Computed values

EuCuGa2 (Cmcm)
functional: r2SCAN
N(E) within ~0.4 eV of EF: 1.526 states/eV per atom
spin polarisation of the electronic states near the Fermi level: 74.95 %
Hill shear modulus: 31.96 GPa
Hill Young's modulus EH: 81.77 GPa
highest zone-center phonon frequency of the computed cell: 218.9 cm⁻¹
maximum spin magnetic moment on a single atom: 6.856 Bohr magnetons

MoNbTa2C3 (R3m, no. 160), Mn atom occupying a Ta lattice site (Mn_Ta) (3-fold site), 1 in 8
functional: PBEsol
N(E) within ~0.4 eV of EF: 0.378 states/eV per atom
spin polarisation of the electronic states near the Fermi level: -7.59 %
cell spin magnetic moment: 2.904 Bohr magnetons
maximum spin magnetic moment on a single atom: 2.501 Bohr magnetons

Ga5CoU (P4/mmm, no. 123)
functional: r2SCAN+rVV10
N(E) within ~0.4 eV of EF: 0.741 states/eV per atom

delafossite PdCoO2 (R-3m), Rh substituting for Co, 1 in 7
functional: PBEsol
N(E) within ~0.4 eV of EF: 0.338 states/eV per atom

GaAuZr6 (Pm-3, no. 200), Zn atom occupying a Ga lattice site (Zn_Ga), 1 in 4
functional: HSE12
N(E) within ~0.4 eV of EF: 0.592 states/eV per atom

L12 CrPt3 (Pm-3m), Ta substituting for Cr, 1 in 8
functional: HSE06
remark: doubtful: the run may have ended in a false, metastable or unconverged electronic or spin state
N(E) within ~0.4 eV of EF: 0.723 states/eV per atom
spin polarisation of the electronic states near the Fermi level: 28.63 %
cell spin magnetic moment: 25.05 Bohr magnetons
maximum spin magnetic moment on a single atom: 3.687 Bohr magnetons

Mo3Nb2Hf3C4 (P3m1, no. 156)
functional: r2SCAN
N(E) within ~0.4 eV of EF: 0.676 states/eV per atom

Sn2Rh (I4/mcm, no. 140), Nb atom occupying a Rh lattice site (Nb_Rh), 1 in 8
functional: WC
N(E) within ~0.4 eV of EF: 0.428 states/eV per atom

ordered La3Sn0.5Ge0.5 (P4/mmm, no. 123)
functional: r2SCAN
N(E) within ~0.4 eV of EF: 1.131 states/eV per atom

Ca2NbPt3Ge4 (P-4m2)
functional: r2SCAN+SOC
N(E) within ~0.4 eV of EF: 0.423 states/eV per atom

NbIr2Rh (P4/mmm), Ta substituting for Nb, 12.5% Ta
functional: PBEsol
N(E) within ~0.4 eV of EF: 0.463 states/eV per atom

PtRh2Fe (P4/mmm, no. 123), neutral Rh monovacancy (V_Rh), 32-atom cell
functional: PBEsol
N(E) within ~0.4 eV of EF: 1.037 states/eV per atom
spin polarisation of the electronic states near the Fermi level: 6.09 %
maximum spin magnetic moment on a single atom: 3.147 Bohr magnetons

PtTiS4 (P-3m1, no. 164)
functional: rVV10
N(E) within ~0.4 eV of EF: 0.259 states/eV per atom

YB4 (P4/mbm, no. 127), vanadium atom occupying an Y lattice site, 1 in 8
functional: HSE06
N(E) within ~0.4 eV of EF: 0.115 states/eV per atom
spin polarisation of the electronic states near the Fermi level: 14.56 %
cell spin magnetic moment: 2.001 Bohr magnetons
maximum spin magnetic moment on a single atom: 2.364 Bohr magnetons

Cu2PtMn (I-4m2, no. 119), Pd atom occupying a Cu lattice site (Pd_Cu) (site 1 of 2), 1 in 16
functional: r2SCAN
N(E) within ~0.4 eV of EF: 0.228 states/eV per atom
spin polarisation of the electronic states near the Fermi level: 7.25 %
cell spin magnetic moment: 0.106 Bohr magnetons
maximum spin magnetic moment on a single atom: 4.055 Bohr magnetons

YLaMg (I4mm, no. 107), Ca atom occupying a Mg lattice site (Ca_Mg), 1 in 9
functional: optB88-vdW
N(E) within ~0.4 eV of EF: 1.193 states/eV per atom

Al6Cu3Ru (P3m1, no. 156), neutral Cu monovacancy (V_Cu) (site 3 of 3), 30-atom cell
functional: HSE06
N(E) within ~0.4 eV of EF: 0.197 states/eV per atom

Cs2OsCl4Br2 (I4/mmm), neutral Cl-on-Br antisite, 36-atom cell
functional: optB88-vdW
N(E) within ~0.4 eV of EF: 0.472 states/eV per atom
spin polarisation of the electronic states near the Fermi level: -81.21 %
cell spin magnetic moment: 7.913 Bohr magnetons
maximum spin magnetic moment on a single atom: 1.298 Bohr magnetons

NiAl8 (I4/mmm), Ga substituting for Al (next to 11 Al and 1 Ni), 1 in 24
functional: PBEsol
N(E) within ~0.4 eV of EF: 0.415 states/eV per atom

Heusler TiCo2Al (Fm-3m), Pb substituting for Al, 1 in 8
functional: r2SCAN
N(E) within ~0.4 eV of EF: 0.339 states/eV per atom
spin polarisation of the electronic states near the Fermi level: 77.69 %
cell spin magnetic moment: 9 Bohr magnetons
maximum spin magnetic moment on a single atom: 1.005 Bohr magnetons

Ru3Co4Ge2Si2 (P3m1), Fe substituting for Ru (7-fold site), 1 in 9
functional: r2SCAN
N(E) within ~0.4 eV of EF: 0.704 states/eV per atom
spin polarisation of the electronic states near the Fermi level: -26.60 %
maximum spin magnetic moment on a single atom: 2.628 Bohr magnetons

Sn2AuLa5 (Pbam, no. 55)
functional: HSEsol
N(E) within ~0.4 eV of EF: 0.667 states/eV per atom

Al2Au4ScMg (R-3m, no. 166)
functional: PBEsol
N(E) within ~0.4 eV of EF: 0.385 states/eV per atom

ZnNi7 (Fm-3m, no. 225)
functional: r2SCAN
N(E) within ~0.4 eV of EF: 0.984 states/eV per atom
spin polarisation of the electronic states near the Fermi level: -65.41 %
maximum spin magnetic moment on a single atom: 0.787 Bohr magnetons